Simulation summary

Compound & Space group & Functional & Result \\
\hline
BaPt$_{6}$B$_{4}$ & P$\bar{3}$m1 & r2SCAN & interband ε2 (3 eV) 7.5; interband ε2 (5 eV) 8.4 \\
Li$_{3}$ScCd$_{4}$ & P4/mmm & r2SCAN & interband ε2 (3 eV) 7.3; interband ε2 (5 eV) 2.4 \\
TaRhIrCu & F$\bar{4}$3m & r2SCAN & interband ε2 (0.5 eV) 56; interband ε2 (0.75 eV) 48; interband ε2 (1 eV) 44; interband ε2 (1.25 eV) 43; interband ε2 (1.5 eV) 41; interband ε2 (2 eV) 22 \\
Ag$_{6}$AuGa & P4/mmm & r2SCAN & interband ε2 (0.5 eV) 151; interband ε2 (0.75 eV) 65; interband ε2 (1 eV) 31; interband ε2 (1.25 eV) 20; interband ε2 (1.5 eV) 14; interband ε2 (2 eV) 6.7 \\
Nd3TiSb5 & P63/mcm & r2SCAN+rVV10 & interband ε2 (0.5 eV) 25; interband ε2 (0.75 eV) 29; interband ε2 (1 eV) 21; interband ε2 (1.25 eV) 18; interband ε2 (1.5 eV) 24; interband ε2 (2 eV) 22 \\
Ca$_{2}$RhPdN & P4/mmm & r2SCAN & interband ε2 (0.5 eV) 45; interband ε2 (0.75 eV) 45; interband ε2 (1 eV) 32; interband ε2 (1.25 eV) 21; interband ε2 (1.5 eV) 15; interband ε2 (2 eV) 12 \\
TiNb3Ir4 & P4/mmm & r2SCAN & interband ε2 (3 eV) 26; interband ε2 (5 eV) 14 \\
Ti$_{2}$Mo$_{2}$C$_{3}$ & C2/m & r2SCAN & interband ε2 (0.5 eV) 62; interband ε2 (0.75 eV) 37; interband ε2 (1 eV) 30; interband ε2 (1.25 eV) 28; interband ε2 (1.5 eV) 27; interband ε2 (2 eV) 23 \\
Ta$_{6}$CrRu & I4/mmm & r2SCAN & interband ε2 (0.5 eV) 63; interband ε2 (0.75 eV) 36; interband ε2 (1 eV) 35; interband ε2 (1.25 eV) 35; interband ε2 (1.5 eV) 31; interband ε2 (2 eV) 23 \\
Mg2Pt3Cu2 & Cmmm & r2SCAN & interband ε2 (0.5 eV) 59; interband ε2 (0.75 eV) 39; interband ε2 (1 eV) 29; interband ε2 (1.25 eV) 22; interband ε2 (1.5 eV) 21; interband ε2 (2 eV) 18 \\
Sc$_{3}$TaAl$_{8}$ & R3m & r2SCAN & interband ε2 (0.5 eV) 52; interband ε2 (0.75 eV) 45; interband ε2 (1 eV) 33; interband ε2 (1.25 eV) 36; interband ε2 (1.5 eV) 37; interband ε2 (2 eV) 32 \\
Cr2MnFe & F-43m & r2SCAN & interband ε2 (0.5 eV) 23; interband ε2 (0.75 eV) 33; interband ε2 (1 eV) 22; interband ε2 (1.25 eV) 30; interband ε2 (1.5 eV) 19; interband ε2 (2 eV) 23 \\
LaCoB & P4/nmm & r2SCAN+rVV10 & interband ε2 (0.5 eV) 32; interband ε2 (0.75 eV) 39; interband ε2 (1 eV) 27; interband ε2 (1.25 eV) 24; interband ε2 (1.5 eV) 19; interband ε2 (2 eV) 15 \\
BaOs$_{2}$Si$_{2}$ & Fddd & r2SCAN & interband ε2 (0.5 eV) 29; interband ε2 (0.75 eV) 16; interband ε2 (1 eV) 19; interband ε2 (1.25 eV) 18; interband ε2 (1.5 eV) 13; interband ε2 (2 eV) 12 \\
Ba3LaBi2O9 & P-3m1 & r2SCAN & interband ε2 (3 eV) 2.0; interband ε2 (5 eV) 1.4 \\
Sr$_{2}$Ni$_{2}$Ga$_{3}$ & C2/m & r2SCAN & interband ε2 (3 eV) 9.7; interband ε2 (5 eV) 6.2 \\
MgRuSi$_{4}$ & I4/mcm & r2SCAN & interband ε2 (0.5 eV) 29; interband ε2 (0.75 eV) 16; interband ε2 (1 eV) 10; interband ε2 (1.25 eV) 11; interband ε2 (1.5 eV) 17; interband ε2 (2 eV) 19 \\
Ba2GaAl4Ge3 & P-4m2 & r2SCAN & interband ε2 (0.5 eV) 38; interband ε2 (0.75 eV) 29; interband ε2 (1 eV) 22; interband ε2 (1.25 eV) 20; interband ε2 (1.5 eV) 18; interband ε2 (2 eV) 23 \\
La2FeAgC & P4/mmm & r2SCAN & interband ε2 (0.5 eV) 54; interband ε2 (0.75 eV) 36; interband ε2 (1 eV) 23; interband ε2 (1.25 eV) 17; interband ε2 (1.5 eV) 16; interband ε2 (2 eV) 16 \\
IrAu$_{2}$Sn$_{6}$ & Immm & r2SCAN & interband ε2 (3 eV) 15; interband ε2 (5 eV) 6.4 \\
BaIr$_{2}$Zn & R3m & r2SCAN & interband ε2 (3 eV) 9.8; interband ε2 (5 eV) 7.2 \\
Mg$_{2}$AgIn & I4/mmm & r2SCAN & interband ε2 (3 eV) 6.3; interband ε2 (5 eV) 1.6 \\
La$_{3}$RhIn$_{3}$Si$_{2}$ & P$\bar{6}$2m & r2SCAN & interband ε2 (3 eV) 20; interband ε2 (5 eV) 7.0 \\
ScCo$_{2}$Ga & P4/mmm & r2SCAN & interband ε2 (0.5 eV) 51; interband ε2 (0.75 eV) 51; interband ε2 (1 eV) 27; interband ε2 (1.25 eV) 24; interband ε2 (1.5 eV) 29; interband ε2 (2 eV) 28 \\
CoPd3Te8 & C2/m & r2SCAN+rVV10 & interband ε2 (0.5 eV) 88; interband ε2 (0.75 eV) 63; interband ε2 (1 eV) 42; interband ε2 (1.25 eV) 37; interband ε2 (1.5 eV) 32; interband ε2 (2 eV) 23 \\
ZrTi$_{5}$Ru$_{6}$ & Immm & r2SCAN & interband ε2 (3 eV) 27; interband ε2 (5 eV) 15 \\
Ca$_{2}$Pt$_{3}$ZnAl$_{4}$ & P$\bar{4}$m2 & r2SCAN & interband ε2 (3 eV) 5.1; interband ε2 (5 eV) 6.7 \\
Mg$_{2}$Ag$_{3}$Ge & P6$_{3}$/mmc & r2SCAN & interband ε2 (0.5 eV) 36; interband ε2 (0.75 eV) 34; interband ε2 (1 eV) 32; interband ε2 (1.25 eV) 38; interband ε2 (1.5 eV) 44; interband ε2 (2 eV) 25 \\
Sr$_{2}$Pd$_{3}$Zn$_{4}$Ga & P$\bar{4}$m2 & r2SCAN & interband ε2 (3 eV) 6.0; interband ε2 (5 eV) 3.9 \\
Ca$_{12}$Pd$_{6}$Bi & Im$\bar{3}$ & r2SCAN & interband ε2 (0.5 eV) 67; interband ε2 (0.75 eV) 50; interband ε2 (1 eV) 28; interband ε2 (1.25 eV) 17; interband ε2 (1.5 eV) 14; interband ε2 (2 eV) 9.7 \\
ScMg2Pt & Cmcm & r2SCAN & interband ε2 (0.5 eV) 85; interband ε2 (0.75 eV) 49; interband ε2 (1 eV) 29; interband ε2 (1.25 eV) 23; interband ε2 (1.5 eV) 21; interband ε2 (2 eV) 15 \\
MnInCr$_{4}$S$_{8}$ & F$\bar{4}$3m & r2SCAN & interband ε2 (3 eV) 6.5; interband ε2 (5 eV) 7.8 \\